{"formula": "amorphous Al2O3 sandwiched between TaN(001) electrodes", "case": "O atom (bonded to 1 Al at 1.71 Å and 1 Ta at 1.90 Å with an angle of 139°; 2.0 Å into the amorphous Al2O3 from the electrode's outer plane) in a stack", "xc": "PBEsol ΔSCF on r2SCAN geometries", "remark": "atoms' shifts narrowly missed their lab check; one small model of the interface; the stack has a lower, rebuilt form; the shift's zero is unsure by a few tenths of an eV", "E_B − ⟨E_B⟩ for O 1s (average taken in amorphous Al2O3, 3–5.5 Å from the metal) [eV]": -1.69, "initial-state component of the O 1s BE shift (vs. mean BE 3–5.5 Å from the metal in a-Al2O3) [eV]": -0.72, "final-state screening component of the O 1s XPS shift relative to the mean line 3–5.5 Å into the amorphous Al2O3 from the metal [eV]": -0.97}
{"formula": "CoCp2 adsorbed on θ-TaN(0001), with a full layer of NH in the places of the next N", "case": "molecular adsorbate, areal density 1.12 nm⁻²", "xc": "r2SCAN+rVV10", "remark": "not checked against measurements; the program warned about an electronic state; an idealized termination", "adsorption energy (negative if bound) [eV]": -0.64}
{"formula": "α-quartz GeO2", "case": "Pd substitutional on Ge (Pd_Ge)", "xc": "DD-RSH-CAM", "remark": "not converged with the cell's size; less sure for a partly filled d or f shell; the carriers may be the host's own; a charge may not be stable; the host's gap may be too wide", "(4+/3+) level relative to the valence band maximum [eV]": 1.68, "(4+/3+) level's depth below the conduction band minimum [eV]": 6.70}
{"formula": "orthorhombic TiSi2", "sg": "Cmcm, no. 63", "case": "Pt_i migration, lattice constants a < c < b", "xc": "r2SCAN", "magnetic moment of Pt at the transition state [Bohr magnetons]": 0, "relaxation volume at the saddle point [Å³]": 26.9, "shortest Pt–Si separation in the transition-state geometry [Å]": 2.22, "shortest Pt–Ti separation in the transition-state geometry [Å]": 2.64}
{"formula": "a-GaZnO (Ga:Zn = 2:1)", "case": "Ga atom (bonded to 4 O; 2.69 Å from the defect) at interstitial H (charge -1; as a hydroxyl; nearest metals Ga at 2.4 Å, Ga at 2.4 Å, Ga at 2.7 Å, Zn at 2.8 Å and Ga at 3.1 Å)", "xc": "r2SCAN", "remark": "not checked against measurements; a learned potential made the glass; metals trap two of the electrons; includes a lasting rearrangement of the glass; without the cell's charged background, about 0.2 eV higher per unit of positive charge; with the core hole its sign may differ", "ΔE_B(Ga 1s, initial state) with respect to the pristine-film Ga average [eV]": 0.15, "initial-state contribution to the Ga 1s binding energy shift, referenced to the same atom with no defect present [eV]": 0.25}
{"formula": "a free-standing (111) film of 6 cation layers cut from monoclinic (P21/c) HfO2", "case": "bare, doped with 2 La for Hf and 1 O vacancy per 49 Å² cell, dopants in the outermost cation layer", "xc": "r2SCAN+rVV10", "remark": "not checked against measurements", "reaction energy for La doping that consumes hexagonal La2O3 and yields monoclinic HfO2 [eV per La]": -0.792, "doping-induced change in the vacuum level difference (dopant-side surface minus opposite surface) [eV]": -0.63}
{"formula": "amorphous In-Ga oxide (In:Ga = 2:1)", "case": "O atom (bonded to 3 In and 1 Ga; 2.39 Å from the defect) at interstitial H (charge -1; as H on metal; nearest metals In at 1.8 Å, In at 2.0 Å, In at 2.1 Å, Ga at 3.2 Å and In at 3.5 Å)", "xc": "HSE06 on r2SCAN geometries", "remark": "such values missed their lab check; a learned potential made the glass; usually not the lowest form at this charge", "¹⁷O quadrupole coupling constant (C_Q) [MHz]": -2.61}
{"formula": "monoclinic HfO2", "sg": "P21/c, no. 14", "case": "Y-W pair (Y_Hf–W_Hf), charge 0, spin 1/2, about C1 symmetry, nucleus: O with 1 W at 1.96 Å, 1 Hf at 2.04 Å and 1 Y at 2.19 Å, 1.96 Å from the atom with the most spin", "xc": "HSE06", "oxygen-17 hyperfine interaction tensor eigenvalue closest to zero [MHz]": 5.67, "principal component of A(¹⁷O) with the second-largest magnitude [MHz]": 6.50, "¹⁷O A-tensor eigenvalue of largest magnitude [MHz]": -6.79, "core spin-polarisation contribution to A_iso(¹⁷O) [MHz]": 1.19}